Compound & Symmetry & System & Theory & Result \\
\hline
hexagonal Y$_{3}$IrGa$_{3}$Si$_{2}$ & P$\bar{6}$2m & 193Ir Mössbauer spectrum & DFT-r2SCAN & Ir Mössbauer ΔE$_{Q}$ 1.10 mm/s; main component V$_{zz}$ of the EFG tensor at Ir 7.14 ×10²¹ V/m²; asymmetry parameter η of the Ir EFG tensor 0.00 \\
La2AuSn8 & P4/mmm & - & DFT-r2SCAN & main component V$_{zz}$ of the EFG tensor at Au 3.20 ×10²¹ V/m²; asymmetry parameter η of the Au EFG tensor 0.00 \\
orthorhombic Rb$_{2}$P$_{3}$ & Fmmm & mobile electrons & HSE06+SOC & thermoelectric power at 300 K and a carrier density of 1e+18 cm⁻³ -452 uV/K; thermoelectric power at 300 K and a carrier density of 1e+19 cm⁻³ -261 uV/K; thermoelectric power at 300 K and a carrier density of 1e+20 cm⁻³ -121 uV/K; thermoelectric power at 300 K and a carrier density of 1e+21 cm⁻³ -50 uV/K \\
orthorhombic SrIn$_{2}$Se$_{4}$ & Fddd & Mn substituting for In, 32h position, fractional coordinates 0.09, 0.0, 0.95, optimal growth conditions for forming this defect & r2SCAN+rVV10 with HSE06 band edges & defect formation enthalpy with the Fermi energy at midgap 0.44 eV \\